H3O⁺ attack on Si(SiH3)2F-SiH3 (a molecular model of silicon) in water with hydrolysis of the Si–Si bond, 3 additional explicit H₂O, etchant at 1 mol L⁻¹, alternative pathway (direct, no adduct) rather than the lowest found; ωB97M-V/SMD//B3LYP-D4 (remark: this method missed its lab check; probably too high, as the hydronium must stay beside the bond); free energy of activation ΔG_act (25 °C, max. rise from reactants or any prior minimum) 167.2 kJ/mol
gaseous Hf(C15H39N4Si3)(NHtBu) (C15H39N4Si3 has SMILES C[Si](C)(C)[N-]CCN(CC[N-][Si](C)(C)C)CC[N-][Si](C)(C)C), from the crystal with space group Cc, 2 formula units per primitive cell, hypothetical packing copied from the Zr analogue, an ordered model of a disordered crystal; rev-vdW-DF2; magnitude of the molecular dipole 2.20 D; lowest ω_harm 16 1/cm; average Hf–N bond length 2.172 angstrom
HfO2 (Pca2₁) doped with Ti at 12.5% of the cation sublattice, ε = +2% (biaxial), (111) film, Hf28Ti4O64 SQS supercell, uniform P reversal, spacer and polar layers trading places; HSE06 on r2SCAN+rVV10 geometries; computed Eg (at the transition state) 5.0 eV
aqueous-phase Ti–N bond scission by F⁻ in the model cluster TiF3-NH2 for the oxidised surface of titanium nitride, 3 additional explicit water molecules, 1 M etchant, pathway in which the metal first binds the incoming group; DLPNO-CCSD(T)/CBS//B3LYP-D4 plus ωB97M-V/SMD solvation (remark: this method missed its lab check; the metal has fewer neighbors than in many solids, so may react far more easily than its film; the metal may hold too few waters; ωB97M-V's barriers on metals are below measured ones); free energy of activation ΔG_act (25 °C, max. rise from reactants or any prior minimum) 58.4 kJ/mol; log10 k (Eyring, per bond, k in s⁻¹, 25 °C, 1 M etchant) 2.6
amorphous indium zinc oxide with an atomic In:Zn ratio of 1:2, O atom (neighbours Zn at 1.90 Å (which has 4 O), Zn at 1.91 Å (4 O), Zn at 1.92 Å (4 O); 2.16 Å from the defect) at an O vacancy (charge 0; the missing O was bonded to 2 In and 2 Zn; nearest metals Zn at 2.1 Å, Zn at 2.2 Å, In at 2.3 Å, In at 2.6 Å and Zn at 3.3 Å), 1 eV line broadening, absolute energy scale set by the measured peak of ZnO; LAK with a full core hole on r2SCAN geometries (remark: such values missed their lab check; a learned potential made the glass); O K-edge XANES onset energy at σ = 0.25 Mb 531.18 eV; O K-edge XAS centroid (528–548 eV) 538.58 eV; position of the 1st of 3 absorption peaks at the O K edge 533.3 eV; O K-edge absorption peak energy (2nd of 3 peaks) 536.1 eV; position of the 3rd of 3 oxygen K-edge X-ray absorption peaks 538.2 eV
bare Ru(0001) surface, band of the symmetric Ru-Si stretch of Si bonded to three Ru (one mode per cell) at the reacting site after the step SiH2* → SiH* + H* (earlier: SiH4 dissociates at its bond to H, then the fragment gives H to the face), cell area 1.0 nm²; r2SCAN+rVV10 (remark: such values missed their lab check in r2SCAN+rVV10; one H had left the Si atom beforehand, which the equation doesn't show; the product may have lower forms); harmonic wavenumber 379 1/cm; ν̃_harm with H replaced by ²H 378 1/cm
interstitial V in amorphous Si3N4, charge: 0, configurational average over supercells; DD-PBE0 on r2SCAN geometries (remark: not checked against measurements; a learned potential made the glass; the guest binds to a flaw of the glass in some cells; a lower path may be missing); diffusion barrier for 10 Å of travel starting at the global-minimum site 3.74 eV
thermal ALD of MoSi2 on Si-terminated hexagonal MoSi2(10-11) from Mo(CO)6, then SiCl4, then H2, doses: 10 Pa for 2 s then 100 Pa for 10 s then 100 Pa for 10 s, with 5 s purges; a mean-field microkinetic model on optB88-vdW//rev-vdW-DF2 (worse than guessing on published processes) (remark: this model missed its lab check; the model has no sink for the precursor's carbon, so any that stays limits growth; no growth of MoSi2; that may be false, as this functional puts deposition too far uphill); net number of Mo atoms deposited per unit area per cycle at 100 °C 0.00 atoms/nm²; net number of Si atoms deposited per unit area per cycle at 100 °C 0.00 atoms/nm²; net number of Mo atoms deposited per unit area per cycle at 200 °C 0.00 atoms/nm²; net number of Si atoms deposited per unit area per cycle at 200 °C 0.00 atoms/nm²; net number of Mo atoms deposited per unit area per cycle at 300 °C 0.00 atoms/nm²; net number of Si atoms deposited per unit area per cycle at 300 °C 0.00 atoms/nm²